DFT (LDA) gives the (100) surface of CaAg2GeSi (space group I4mm) (4.3 Å film) a vacuum work function of 3.95 eV.
DFT-PBEsol gives PtPdCo6Ti8 (space group P2/m, #10) (remark: doubtful) a mean nearest-neighbour (NN) distance of platinum for a coordination number of 14 of 2.787 Å and a mean nearest-neighbour (NN) distance of palladium for a coordination number of 14 of 2.797 Å.